crystal  symmetry  method  theoretical bandgap [eV]
monoclinic Y2MgMoO6  P2_1/c, No. 14  DFT (r2SCAN)  0.55
monoclinic CuMgFeO3  P2_1/c, No. 14  r2SCAN+U  1.25